r²SCAN predicts that an O atom (bonded to 2 In and 1 Ga; 3.33 Å from the defect) at an O vacancy holding one H (charge +1; as H on metal; the missing O was bonded to 1 In, 1 Ga and 2 Zn; nearest metals Ga at 1.9 Å, Zn at 2.0 Å, In at 2.3 Å, Zn at 2.6 Å and Ga at 3.5 Å) in amorphous InGaZnO4 of low density (5.53 g/cm³) (remark: such values missed their lab check; a learned potential made the glass) has a ¹⁷O quadrupole coupling constant (C_Q) of 4.42 MHz and a quadrupole asymmetry parameter η of 0.35.

r²SCAN gives an O atom (bonded to 2 In, 1 Ga and 1 Zn; 3.96 Å from the defect) at an O vacancy holding two H (charge 0; as two H on metals; the missing O was bonded to 3 In; nearest metals In at 1.9 Å, In at 2.2 Å, In at 2.3 Å, Zn at 2.9 Å and Zn at 3.2 Å) in amorphous mixed oxide of indium, gallium and zinc in the atomic proportions 4:2:3 (remark: such values missed their lab check; a learned potential made the glass) a ¹⁷O quadrupole coupling constant (C_Q) of 2.40 MHz and a quadrupole asymmetry parameter η of 0.81.

r²SCAN predicts that an O atom (bonded to 3 In and 1 Ga; 3.03 Å from the defect) at an O vacancy (charge 0; the missing O was bonded to 2 In and 1 Ga; nearest metals Ga at 1.6 Å, In at 1.7 Å, In at 2.2 Å, Zn at 3.8 Å and In at 3.9 Å) in amorphous mixed oxide of indium, gallium and zinc in the atomic proportions 2:1:1 (remark: such values missed their lab check; a learned potential made the glass) has a ¹⁷O quadrupole coupling constant (C_Q) of -3.46 MHz and a quadrupole asymmetry parameter η of 0.11.

HSE06 on r2SCAN geometries predicts that an O atom (bonded to 1 In, 1 Ga and 1 Zn at 1.82 to 2.08 Å) in amorphous mixed oxide of indium, gallium and zinc in the atomic proportions 3:1:2 (pristine, quenched model 5) (remark: such values missed their lab check; a learned potential made the glass) has a ¹⁷O quadrupole coupling constant (C_Q) of 5.86 MHz.

r²SCAN predicts that an O atom (bonded to 3 In; 3.07 Å from the defect) at an O vacancy (charge 0; the missing O was bonded to 2 In and 1 Ga; nearest metals Ga at 1.8 Å, In at 2.1 Å, In at 2.6 Å, In at 3.1 Å and In at 3.2 Å) in amorphous mixed oxide of indium, gallium and zinc in the atomic proportions 10:1:1 (remark: such values missed their lab check; a learned potential made the glass; it may ionize in a larger cell) has a ¹⁷O quadrupole coupling constant (C_Q) of 6.60 MHz and a quadrupole asymmetry parameter η of 0.39.

LAK on r2SCAN geometries gives an O atom (bonded to 2 In and 2 Ga; 2.46 Å from the defect) at an O vacancy holding one H (charge -1; as H on metal; the missing O was bonded to 1 In, 1 Ga and 2 Zn; nearest metals Zn at 1.4 Å, Ga at 1.6 Å, Zn at 2.3 Å, In at 2.4 Å and Ga at 3.4 Å) in amorphous mixed oxide of indium, gallium and zinc in the atomic proportions 1:3:2 (remark: such values missed their lab check; a learned potential made the glass; it may ionize in a larger cell; metals trap two of the electrons, and in HSE06 such forms are almost never as stable as charge +1) a ¹⁷O quadrupole coupling constant (C_Q) of 2.33 MHz.

HSE06 on r2SCAN geometries predicts that an O atom (bonded to 4 In; to 5 In without the defect; 2.76 Å from the defect) at an O vacancy holding two H (charge +2; as one H on metal and a hydroxyl; the missing O was bonded to 4 In; nearest metals In at 2.1 Å, In at 2.2 Å, In at 2.3 Å, In at 2.6 Å and In at 3.6 Å) in amorphous In-Ga-O with In:Ga = 2:1 (remark: such values missed their lab check; a learned potential made the glass) has a ¹⁷O quadrupole coupling constant (C_Q) of -2.51 MHz.

r²SCAN predicts that an O atom (bonded to 2 In and 1 Zn; to 2 In and 2 Zn without the defect; 2.30 Å from the defect) at an O vacancy holding one H (charge +1; as H on metal; the missing O was bonded to 3 In and 1 Zn; nearest metals Zn at 2.0 Å, In at 2.1 Å, In at 2.2 Å, In at 2.7 Å and Zn at 2.8 Å) in amorphous In-Zn-O with In:Zn = 1:3 (remark: such values missed their lab check; a learned potential made the glass; the sign means little, as η is near 1) has a ¹⁷O quadrupole coupling constant (C_Q) of 2.74 MHz and a quadrupole asymmetry parameter η of 0.91.

r²SCAN predicts that an O atom (bonded to 2 Ga and 2 Zn; 3.54 Å from the defect) at interstitial H (charge +1; as a hydroxyl; nearest metals Ga at 2.4 Å, Ga at 2.5 Å, Ga at 2.5 Å, Zn at 2.6 Å and Zn at 2.7 Å) in amorphous Ga-Zn oxide (Ga:Zn = 1:1) (remark: such values missed their lab check; a learned potential made the glass) has a ¹⁷O quadrupole coupling constant (C_Q) of -3.17 MHz and a quadrupole asymmetry parameter η of 0.66.

r²SCAN predicts that an O atom (neighbours In at 2.05 Å (which has 5 O), In at 2.07 Å (5 O), In at 2.14 Å (4 O); 2.44 Å from the defect) at an O vacancy (charge 0; the missing O was bonded to 4 In; nearest metals In at 1.6 Å, In at 2.0 Å, In at 2.2 Å, In at 2.6 Å and Ga at 3.7 Å) in amorphous mixed oxide of indium, gallium and zinc in the atomic proportions 4:1:1 (remark: such values missed their lab check; a learned potential made the glass; it may ionize in a larger cell) has a ¹⁷O quadrupole coupling constant (C_Q) of 4.97 MHz and a quadrupole asymmetry parameter η of 0.37.

LAK on r2SCAN geometries predicts that an O atom (bonded to 4 In at 2.10 to 2.32 Å) in amorphous In-Ga-O with In:Ga = 1:1 (pristine, quenched model 4) (remark: such values missed their lab check; a learned potential made the glass; the sign means little, as η is near 1) has a ¹⁷O quadrupole coupling constant (C_Q) of -1.21 MHz.

LAK on r2SCAN geometries predicts that an O atom (bonded to 2 Ga and 1 Zn; 3.00 Å from the defect) at an O vacancy (charge 0; the missing O was bonded to 1 Ga and 3 Zn; nearest metals Zn at 2.1 Å, Zn at 2.1 Å, Zn at 2.5 Å, Ga at 2.6 Å and Ga at 3.1 Å) in amorphous mixed oxide of indium, gallium and zinc in the atomic proportions 1:3:6 (remark: such values missed their lab check; a learned potential made the glass) has a ¹⁷O quadrupole coupling constant (C_Q) of 4.84 MHz.

LAK on r2SCAN geometries gives an O atom (bonded to 3 In and 1 Ga at 2.02 to 2.13 Å) in amorphous In-Ga oxide (In:Ga = 3:1) (defect-free, quenched sample 1) (remark: such values missed their lab check; a learned potential made the glass) a ¹⁷O quadrupole coupling constant (C_Q) of 0.53 MHz.

r²SCAN predicts that an O atom (bonded to 1 In and 3 Zn; 2.73 Å from the defect) at interstitial H (charge -1; as a hydroxyl; nearest metals Zn at 2.4 Å, Zn at 2.5 Å, Zn at 2.5 Å, Zn at 2.6 Å and Zn at 2.7 Å) in amorphous In-Zn-O with In:Zn = 1:5 (remark: such values missed their lab check; a learned potential made the glass; metals trap two of the electrons, and in HSE06 such forms are almost never as stable as charge +1; includes a lasting rearrangement of the glass) has a ¹⁷O quadrupole coupling constant (C_Q) of -1.33 MHz and a quadrupole asymmetry parameter η of 0.52.

r²SCAN gives an O atom (bonded to 4 In; 2.87 Å from the defect) at interstitial H (charge -1; as a hydroxyl; nearest metals Zn at 2.4 Å, In at 2.6 Å, In at 2.7 Å, In at 2.7 Å and In at 2.8 Å) in amorphous mixed oxide of indium, gallium and zinc in the atomic proportions 5:1:3 (remark: such values missed their lab check; a learned potential made the glass; it may ionize in a larger cell; metals trap two of the electrons, and in HSE06 such forms are almost never as stable as charge +1) a ¹⁷O quadrupole coupling constant (C_Q) of -2.84 MHz and a quadrupole asymmetry parameter η of 0.36.

r²SCAN gives an O atom (neighbours Zn at 1.95 Å (which has 3 O), Zn at 1.99 Å (4 O), In at 2.07 Å (4 O); 2.84 Å from the defect) at an O vacancy holding one H (charge +1; as H on metal; the missing O was bonded to 1 In, 1 Ga and 2 Zn; nearest metals Zn at 2.0 Å, Zn at 2.0 Å, Ga at 2.2 Å, In at 2.9 Å and Zn at 3.1 Å) in amorphous In-Ga-Zn oxide (In:Ga:Zn = 2:1:2) (remark: such values missed their lab check; a learned potential made the glass; includes a lasting rearrangement of the glass) a ¹⁷O quadrupole coupling constant (C_Q) of 2.09 MHz and a quadrupole asymmetry parameter η of 0.63.

r²SCAN gives an O atom (bonded to 3 In and 1 Zn; 3.16 Å from the defect) at an O vacancy (charge 0; the missing O was bonded to 1 In and 3 Zn; nearest metals In at 1.5 Å, Zn at 1.5 Å, Zn at 2.4 Å, Zn at 2.9 Å and In at 3.5 Å) in amorphous mixed oxide of indium, gallium and zinc in the atomic proportions 5:1:6 (remark: such values missed their lab check; a learned potential made the glass; it may ionize in a larger cell) a ¹⁷O quadrupole coupling constant (C_Q) of 2.56 MHz and a quadrupole asymmetry parameter η of 0.54.

LAK on r2SCAN geometries gives an O atom (bonded to 2 In and 1 Ga; 3.39 Å from the defect) at interstitial H (charge -1; as a hydroxyl; nearest metals Zn at 2.4 Å, Ga at 2.5 Å, In at 2.5 Å, In at 3.0 Å and Ga at 3.2 Å) in amorphous mixed oxide of indium, gallium and zinc in the atomic proportions 2:2:1 (remark: such values missed their lab check; a learned potential made the glass; it may ionize in a larger cell; metals trap two of the electrons, and in HSE06 such forms are almost never as stable as charge +1) a ¹⁷O quadrupole coupling constant (C_Q) of 4.97 MHz.

r²SCAN gives an O atom (bonded to 1 In, 1 Ga and 1 Zn; 3.69 Å from the defect) at an O vacancy holding two H (charge +2; as one H on metal and a hydroxyl; the missing O was bonded to 2 In and 2 Zn; nearest metals Zn at 1.8 Å, In at 2.1 Å, In at 2.4 Å, Zn at 3.0 Å and Ga at 3.4 Å) in amorphous mixed oxide of indium, gallium and zinc in the atomic proportions 1:1:2 (remark: such values missed their lab check; a learned potential made the glass) a ¹⁷O quadrupole coupling constant (C_Q) of 4.39 MHz and a quadrupole asymmetry parameter η of 0.26.

HSE06 on r2SCAN geometries gives an O atom (neighbours Ga at 1.82 Å (which has 4 O), In at 2.09 Å (6 O), In at 2.18 Å (5 O); 2.33 Å from the defect) at interstitial H (charge -1; as H on metal; nearest metals Zn at 1.6 Å, In at 1.9 Å, Ga at 2.8 Å, In at 2.9 Å and In at 2.9 Å) in amorphous mixed oxide of indium, gallium and zinc in the atomic proportions 1:2:1 (remark: such values missed their lab check; a learned potential made the glass; usually not the lowest form at this charge) a ¹⁷O quadrupole coupling constant (C_Q) of 5.66 MHz and a quadrupole asymmetry parameter η of 0.80.

HSE06 on r2SCAN geometries gives an O atom (of a hydroxyl; neighbours Ga at 1.86 Å (which has 4 O), Ga at 1.96 Å (5 O); H at 0.989 Å; 0.99 Å from the defect) at interstitial H (charge -1; as a hydroxyl; nearest metals Ga at 2.4 Å, Ga at 2.4 Å, Ga at 2.4 Å, Ga at 2.5 Å and Ga at 2.8 Å) in amorphous mixed oxide of indium, gallium and zinc in the atomic proportions 1:4:1 (remark: such values missed their lab check; a learned potential made the glass; it may ionize in a larger cell; metals trap two of the electrons, and in HSE06 such forms are almost never as stable as charge +1) a ¹⁷O quadrupole coupling constant (C_Q) of 5.50 MHz and a quadrupole asymmetry parameter η of 0.75.